{"formula": "Ta", "sg": "#229", "case": "under a constant hydrostatic tension of 2 GPa, in shear on (112) along [-1-11], other stresses relaxed, stress and strain counted from the hydrostatic state", "xc": "r2SCAN meta-GGA", "remark": "past the first instability in r2SCAN", "effective elastic constant of the slowest sound wave at shear strain γ = 17.5% [GPa]": 6.8}